At the GGA-PBE level, Al₂YGe₂ in P3̄m1 shows a density of states within about 0.2 eV of the Fermi level of 0.305 states/eV per atom. According to revTPSS, CuCo in P6₃/mmc (+1.5% (0001) biaxial strain, out-of-plane dimension fixed) has a density of states within about 0.2 eV of the Fermi level of 0.730 states/eV per atom, a mean Fermi velocity of 4.038 10⁵ m/s, a spin polarisation near the Fermi level of -56.21 % and a largest spin moment on one atom of 1.647 μB. At the LDA level, titanium disulfide (TiS₂) in P3̄m1 (+0.5% (0001) biaxial strain) (remark: doubtful) shows a density of states within about 0.2 eV of the Fermi level of 0.199 states/eV per atom. According to r²SCAN, GdLaSi4 in I-4m2 has a density of states within about 0.2 eV of the Fermi level of 0.501 states/eV per atom, a spin polarisation near the Fermi level of -1.75 % and a largest spin moment on one atom of 6.805 μB. At the LDA level, ZrTa2 in I4/mmm (-1.5% uniaxial strain along [001]) shows a density of states within about 0.2 eV of the Fermi level of 1.348 states/eV per atom, a mean Fermi velocity of 3.581 10⁵ m/s, an energy relative to the unstrained cell of 2.062 meV/atom and a uniaxial stress, positive in tension of -1.998 GPa. At the PBE+D3 level, LaGa2 in P6/mmm (remark: doubtful) shows a density of states within about 0.2 eV of the Fermi level of 0.499 states/eV per atom and a mean Fermi velocity of 5.139 10⁵ m/s. At the AM05 level, Sn₂Al₂FeMn in P4̄m2 (-1.2% (001) biaxial strain) shows a density of states within about 0.2 eV of the Fermi level of 0.774 states/eV per atom, a spin polarisation near the Fermi level of -58.70 %, a largest spin moment on one atom of 1.878 μB, an energy relative to the unstrained cell of 3.274 meV/atom and a mean in-plane stress, positive in tension of -2.733 GPa. At the GGA-PBEsol level, Pd₄GeSi in P6̄m2 shows a density of states within about 0.2 eV of the Fermi level of 0.515 states/eV per atom. At the GGA-PBEsol level, CuCo₃ in Pmmm shows a density of states within about 0.2 eV of the Fermi level of 1.121 states/eV per atom, a mean Fermi velocity of 2.742 10⁵ m/s, a spin polarisation near the Fermi level of -72.42 % and a largest spin moment on one atom of 1.615 μB. According to LDA, NbTiSi₄ in Amm2 (-4.5% (001) biaxial strain) has a density of states within about 0.2 eV of the Fermi level of 0.482 states/eV per atom. According to optB88-vdW, 1T-niobium diselenide in P3̄m1 has a density of states within about 0.2 eV of the Fermi level of 0.638 states/eV per atom and a mean Fermi velocity of 4.307 10⁵ m/s. According to TPSS, cadmium oxide (CdO) in Fm3̄m (at 6 GPa) (remark: doubtful) has a density of states within about 0.2 eV of the Fermi level of 0.037 states/eV per atom. At the WC level, Al₂NiCo in P2/m (+1.5% (010) biaxial strain) shows a density of states within about 0.2 eV of the Fermi level of 0.701 states/eV per atom, a mean Fermi velocity of 3.378 10⁵ m/s, a spin polarisation near the Fermi level of -36.78 % and a largest spin moment on one atom of 0.736 μB. According to GGA-PBEsol, FeCo2Ni in P4mm (on the lattice of FeCo2Pd) has a density of states within about 0.2 eV of the Fermi level of 0.969 states/eV per atom, a mean Fermi velocity of 3.038 10⁵ m/s, a spin polarisation near the Fermi level of -63.01 % and a largest spin moment on one atom of 2.804 μB. According to r²SCAN, Mn2NiHgAl4 in Pmmm (on the lattice of Mn2NiZnAl4) has a density of states within about 0.2 eV of the Fermi level of 0.411 states/eV per atom, a spin polarisation near the Fermi level of -9.84 % and a largest spin moment on one atom of 2.964 μB. According to LDA (VWN), MoSb₂ in Pnnm has a density of states within about 0.2 eV of the Fermi level of 0.792 states/eV per atom. According to GGA-PBEsol, Sn₂NiCu₂Ag₃ in Pmm2 (-2.25% (001) biaxial strain, out-of-plane dimension fixed) has a density of states within about 0.2 eV of the Fermi level of 0.326 states/eV per atom, an energy relative to the unstrained cell of 15.11 meV/atom and a mean in-plane stress, positive in tension of -7.034 GPa. According to SCAN, Ti2CGe in P63/mmc (on the lattice of Ti2CSn) has a density of states within about 0.2 eV of the Fermi level of 0.473 states/eV per atom. According to rSCAN, Mo₂TaNbSi₄ in Pmmm has a density of states within about 0.2 eV of the Fermi level of 0.557 states/eV per atom. According to RPBE, MoWCr₂N₄ in Cm has a density of states within about 0.2 eV of the Fermi level of 0.629 states/eV per atom. According to GGA-PBEsol, CuMg₄O₅ in I4/mmm has a density of states within about 0.2 eV of the Fermi level of 0.304 states/eV per atom. At the SCAN level, Ga₂Re in P6₃/mmc shows a density of states within about 0.2 eV of the Fermi level of 0.326 states/eV per atom. At the GGA-PBEsol level, Cd₅SeTe₄ in I4/mmm (at 1 GPa) shows a density of states within about 0.2 eV of the Fermi level of 0.423 states/eV per atom. According to PW91, ZrVC2 in P4/mmm has a density of states within about 0.2 eV of the Fermi level of 0.496 states/eV per atom and a mean Fermi velocity of 3.876 10⁵ m/s.